Q: What does DFT-PBEsol give for NiCo$_2$Si$_2$ in P3m1, no. 156?
A: The density of states within about 0.2 eV of the Fermi level is 0.756 states/eV per atom, the shear modulus (Hill average) is 87.14 GPa, the Young's modulus (Hill average) is 230.4 GPa, the elastic constant C11 is 352.9 GPa, the elastic constant C12 is 189.9 GPa and the elastic constant C13 is 106.0 GPa.

Q: What does rMS-RPBEl give for VInO2 in R-3m (remark: doubtful: the cells may be in different spin or electronic states, so their differences needn't come from the stated change)?
A: The density of states within about 0.2 eV of the Fermi level is 0.523 states/eV per atom and the mean Fermi velocity is 2.292 10⁵ m/s.

Q: What does DFT-PBEsol give for BaPt$_4$Mg in F-43m, no. 216?
A: The density of states within about 0.2 eV of the Fermi level is 0.807 states/eV per atom, the shear modulus (Hill average) is 43.66 GPa, the Young's modulus (Hill average) is 118.9 GPa, the elastic constant C11 is 197.8 GPa, the elastic constant C12 is 116.7 GPa and the elastic constant C44 is 45.87 GPa.

Q: What does DFT-PBEsol give for CeCoGe$_3$ in I4mm, no. 107 (under uniaxial strain of -0.5% in the [100] direction)?
A: The density of states within about 0.2 eV of the Fermi level is 1.291 states/eV per atom, the energy relative to the unstrained cell is 0.239 meV/atom and the uniaxial stress, positive in tension is -0.811 GPa.